According to DFT (PBEsol), LaIrGeN (100) (space group P4/nmm, tetragonal) (12.1 Å film) has an electron work function of 3.32 eV.